First-principles data

HSE06 (relaxed in HSE06) predicts that single hydrogen atom at an oxygen vacancy site in amorphous In-Si-Zn oxide, cation ratio In:Si:Zn = 3:1:2 (averaged over sites) (remark: a learned potential made the glass; not checked against measurements) has a reaction energy per H atom for vacancy filling by H₂ gas (negative if favourable), vacancy charge 0 empty and +1 filled, EF at the conduction band minimum of -0.19 eV and a reaction energy per H atom for vacancy filling by H₂ gas (negative if favourable), vacancy charge +2 empty and +1 filled, EF at the conduction band minimum of -0.53 eV.
HISS predicts that single hydrogen atom at an oxygen vacancy site in amorphous In-Ga-Mg oxide, cation ratio In:Ga:Mg = 1:1:1 (averaged over sites) (remark: a learned potential made the glass; not checked against measurements) has a reaction energy per H atom for vacancy filling by H₂ gas (negative if favourable), vacancy charge 0 empty and +1 filled, EF at the conduction band minimum of 0.37 eV and a reaction energy per H atom for vacancy filling by H₂ gas (negative if favourable), vacancy charge +2 empty and +1 filled, EF at the conduction band minimum of -1.40 eV.